We ran DFT-PBEsol on TiNbSi in P3m1 and found that its out-of-plane (c-axis) ρλ product is 11.06 10⁻¹⁶ Ω m².

We ran DFT-r2SCAN on IrO₂ (iridium(IV) oxide) in No. 136 and found that its out-of-plane (c-axis) ρλ product is 16.08 10⁻¹⁶ Ω m².

We ran PW91 on beta-lithium aluminide in No. 227 ([111] axis strained uniaxially by +1.5%) and found that its out-of-plane (c-axis) ρλ product is 27.18 10⁻¹⁶ Ω m², its strain energy Es is 1.110 meV/atom and its uniaxial normal stress (compression negative) is 1.566 GPa.

When RuO₂ (ruthenia) in No. 136 (under biaxial strain of +2% in the (001) plane) is calculated with DFT-PBEsol, the out-of-plane (c-axis) ρλ product is 11.10 10⁻¹⁶ Ω m², the strain energy Es is 10.48 meV/atom and the mean in-plane stress σ∥ (positive = tensile) is 7.611 GPa.

We ran DFT-PBEsol on YRu2Si2 in I4/mmm and found that its out-of-plane (c-axis) ρλ product is 9.321 10⁻¹⁶ Ω m².

We ran DFT-PBEsol on ZrScN2 in P4/mmm (1 + 1 superlattice) and found that its out-of-plane (c-axis) ρλ product is 10.86 10⁻¹⁶ Ω m².

We ran DFT-PBEsol on Mo₂N (dimolybdenum nitride) in No. 136 (with the lattice vectors of Ti₂N) and found that its out-of-plane (c-axis) ρλ product is 6.246 10⁻¹⁶ Ω m².

When WNb₂CN₂ in No. 187 is calculated with DFT-r2SCAN, the out-of-plane (c-axis) ρλ product is 274.1 10⁻¹⁶ Ω m².

When RuMoN in I-4m2 is calculated with DFT-PBEsol, the out-of-plane (c-axis) ρλ product is 9.776 10⁻¹⁶ Ω m².

When CuAl₂ (copper dialuminide) in No. 164 (with the lattice vectors of NiAl₂) is calculated with DFT-PBEsol, the out-of-plane (c-axis) ρλ product is 13.38 10⁻¹⁶ Ω m².

When L11 PtCu in R-3m (+4.5% uniaxial strain along [0001]) is calculated with DFT (LDA), the out-of-plane (c-axis) ρλ product is 11.26 10⁻¹⁶ Ω m², the strain energy Es is 22.55 meV/atom and the uniaxial normal stress (compression negative) is 12.00 GPa.

We ran DFT-PBEsol on VW₂N₃ in No. 187 (with the lattice vectors of Nb₂VN₃) and found that its out-of-plane (c-axis) ρλ product is 7.038 10⁻¹⁶ Ω m².

We ran DFT-r2SCAN on Ni₂LaP₂ in No. 139 and found that its out-of-plane (c-axis) ρλ product is 13.10 10⁻¹⁶ Ω m².

We ran DFT-r2SCAN on Zn₅Sr in No. 191 (with the lattice vectors of SrAg₅) and found that its out-of-plane (c-axis) ρλ product is 11.88 10⁻¹⁶ Ω m².

We ran DFT-PBEsol on Ti₂NbC₃ in No. 164 and found that its out-of-plane (c-axis) ρλ product is 10.34 10⁻¹⁶ Ω m².

We ran DFT-PBEsol on In₃Ag₂ in No. 164 (with the lattice vectors of Pd₂In₃) and found that its out-of-plane (c-axis) ρλ product is 9.837 10⁻¹⁶ Ω m².